Calculated properties

## Ba2ZnB2O6 [R-3m]
r²SCAN results
harmonic average of the effective mass of holes over crystal directions: 1.365 m_0